Computed values

Compound & Symmetry & Theory & Formation energy per atom [eV atom⁻¹] \\
\hline
FePtNi$_{2}$ & P3m1, #156 & DFT (PBE) & -0.01 \\